Calculated properties

## In2AlNAs2 (I-4m2), (100) surface, 4.0 Å film
HSEsol results
ionization energy: 5.19 eV

## CaPtSi (P213), (001) surface, 9.5 Å film
r²SCAN+SOC results
density of states within about 0.2 eV of the Fermi level: 0.538 states/eV per atom

## ZnNi9Sb2 (#123), Sn-on-Zn substitution (Sn_{Zn}), substituted fraction x = 1/4
DFT (r2SCAN) results
density of states within about 0.4 eV of the Fermi level: 0.643 states/eV per atom
spin polarisation near the Fermi level: -11.29 %
largest spin moment on one atom: 0.244 μB

## FeTiK2O6 (#99)
hybrid DFT (HSE06) results
density of states within about 0.4 eV of the Fermi level: 0.096 states/eV per atom
spin polarisation near the Fermi level: 39.92 %
largest spin moment on one atom: 2.461 μB

## Zr7CN6 (C2/m)
hybrid DFT (HSE06) results
density of states within about 0.4 eV of the Fermi level: 0.271 states/eV per atom

## PtTiHfS6 (#156), neutral S-on-Pt antisite (S_{Pt}), 36-atom supercell, elemental reference states
rVV10 results
formation energy: 2.27 eV

## Ir2SbAsTe2 (P21)
DFT-PBEsol results
remark: doubtful: two programs disagree under PBEsol
formation energy: -0.42 eV/atom

## Ni2CoFe6Mn6 (#8)
DFT-PBEsol results
remark: doubtful
density of states within about 0.4 eV of the Fermi level: 1.395 states/eV per atom
spin polarisation near the Fermi level: -3.52 %
largest spin moment on one atom: 1.118 μB
energy of mixing from Mn2Fe2Ni and Mn2Fe2Co in the R3m structure: 0.111 meV/atom

## Cu2GeTe3 (010) surface (#44), 18.8-Å-thick slab
r²SCAN+SOC results
density of states within about 0.2 eV of the Fermi level: 0.151 states/eV per atom

## Nb2Rh2AsP (P21/m)
DFT-PBEsol results
bulk modulus: 238 GPa

## Zn5S4Se (I-4m2), (100) surface, 3.8 Å film
DFT (r2SCAN) results
mean distance to the nearest neighbour: 2.260 Å
distance between the film's outermost nuclei: 2.921 Å
shortest distance between two atoms: 2.242 Å

## VCs2Br6 (#225), In-on-vanadium substitution (In_{V}), substituted fraction x = 1/4
DFT (r2SCAN) results
net spin moment of the cell: 2 μB
largest spin moment on one atom: 0.877 μB

## MnCs2Br6 (111) surface (#225), 12.2-Å-thick slab
DFT (r2SCAN) results
electron affinity: 5.42 eV

## ZrCu2Ga (Fm-3m)
SevenNet-0 (machine-learned potential) results
formation energy: -0.31 eV/atom

## Cu2CaO3 (#59), Pd-on-Cu substitution (Pd_{Cu}), substituted fraction x = 1/16
BEEF-vdW results
remark: doubtful: it includes the strain energy of another functional's geometry
substitution energy: 0.54 eV

## InNi3Ag (#12)
DFT (LDA) results
formation energy: 0.09 eV/atom

## Ti6C5 (110) surface (#12), 8.7-Å-thick slab
hybrid DFT (HSE06) results
density of states within about 0.2 eV of the Fermi level: 0.332 states/eV per atom

## Hf2MgS4 (001) surface (#12), 11.0-Å-thick slab
DFT (r2SCAN) results
remark: doubtful
density of states within about 0.2 eV of the Fermi level: 0.405 states/eV per atom

## monoclinic Ag2CO3, Au-on-Ag substitution (Au_{Ag}), substituted fraction x = 1/12
DFT (r2SCAN) results
lattice constant a: 3.171 Å
lattice constant b: 9.651 Å
lattice constant c: 4.969 Å
change in volume per atom: 1.020 %

## CuGeO3, neutral O vacancy (site 2 of 3) in a sheet, 30-atom cell
r²SCAN+rVV10 results
remark: not the ground state; doubtful
ionization energy: 6.50 eV

## BaBi2O6 (P-31m), Se substituting for O, 1 in 18
hybrid DFT (HSE06) results
computed widest gap near the Fermi level: 1.666 eV
computed gap between filled and empty levels: 1.666 eV
experiment: undoped BaBi2O6 (P-31m): optical gap = 1.93 eV (diffuse reflectance)

## Al4Ta2Zr (101) surface (#139), 12.6-Å-thick slab
hybrid DFT (HSE06) results
remark: doubtful: it includes the strain energy of another functional's geometry
surface energy: 2.09 J/m2

## Zr2TiS6 (C2/m)
HSE06+D3 results
computed band gap: 1.38 eV

## GaCo2Ir2Mn2Si (#115), Ge-on-Ga substitution (Ge_{Ga}), substituted fraction x = 1/4
DFT (r2SCAN) results
lattice constant a: 4.136 Å
lattice constant c: 5.895 Å
mean distance from the doped site to its 8 nearest neighbours: 2.554 Å
change in volume per atom: 0.171 %

## β-ZrSi (#63), Sn-on-Si substitution (Sn_{Si}), substituted fraction x = 1/12
HISS results
density of states within about 0.4 eV of the Fermi level: 0.262 states/eV per atom

## Al12Si (#204)
HISS results
computed band gap: 0.00 eV

## alpha-quartz SiO2 (#154), Au-on-Si substitution (Au_{Si}), dopant: Au, 16.7%
hybrid DFT (HSE06) results
computed widest gap near the Fermi level: 2.617 eV
computed gap between filled and empty levels: 1.319 eV
net spin moment of the cell: 1 μB
largest spin moment on one atom: 0.292 μB
experiment: undoped SiO2 (quartz, P3121): band gap = 9.0 eV (approximate)

## InHf2Ba3O9 (#164), Ca-on-Ba substitution (Ca_{Ba}) (site 1 of 2), substituted fraction x = 1/6
DFT (r2SCAN) results
remark: doubtful: the result may have an error that comes from the set-up or the analysis
mean distance from the doped site to its 12 nearest neighbours: 2.925 Å

## Ca3Pd4Bi2 (C2/m), (110) surface, 8.4 Å film
DFT-PBEsol results
surface energy: 0.90 J/m2

## orthorhombic CuSrO2 (100) surface, 3.6-Å-thick slab
hybrid DFT (HSE06) results
remark: doubtful
work function: 1.56 eV

## Pd2US4 (#15)
DFT-PBEsol results
remark: doubtful: the moment doesn't fit the electron count, so bands are partly filled on this k-mesh
largest spin moment on one atom: 1.846 μB

## MgCaSb2, (100) thin film, ~9 Å thick ({100} of the parent tetragonal lattice)
HISS results
electron affinity: 3.52 eV